| compound | system | method | remark | result |
|---|---|---|---|---|
| amorphous HfO$_2$ with 6.7 OH/nm² | reaction Hf(NMe2)4 → HfC8H24N4(H)* (in which the surface's O-H bond parts, with what it took from the surface in brackets; Hf(NMe2)4 = tetrakis(dimethylamido)hafnium) at a full inhibitor layer of 1,2,4-triazole (bound by triazole + OH* → C2H2N3* + H2O; 4.2 per nm²), less one molecule per cell,, 1.19 nm² of surface per supercell | ωB97M-V//r²SCAN+rVV10 | not checked against measurements; one patch of a glass that a learned potential made; other bonds change too | reaction energy (from the separated reactants to the adsorbed products) -2.06 eV |
| dissociation step *Mo(CO)₃ → *Mo(CO)₂ + *CO on the (321) facet of Mo | - | optB88-vdW//rev-vdW-DF2 | this method puts whole depositions too far uphill | reaction energy (each species adsorbed separately) -0.19 eV |
| amorphous Si3N4 with 4.3 F and 4.3 NH per nm² | reaction N-H* + Hf(NMe2)4 → N-Hf(NMe2)3* + HNMe2 (Hf(NMe2)4 = tetrakis(dimethylamido)hafnium), 1.16 nm² cell | optB88-vdW//r²SCAN+rVV10 | not checked against measurements; its edge-sharing tetrahedra may be unusually reactive; one patch of a glass that a learned potential made; the slab has a lower form | reaction energy (from the separated reactants to the adsorbed products) -1.93 eV; reaction energy (from the separated reactants to the separated products) -1.01 eV; desorption energy of the gaseous product 0.93 eV |
| reaction MoH(Cp)* → Mo(Cp)* + H* on Si-terminated tetragonal MoSi2(112) | - | r²SCAN+rVV10//rev-vdW-DF2 | this method puts whole depositions too far uphill | reaction energy (each species adsorbed separately) -0.91 eV |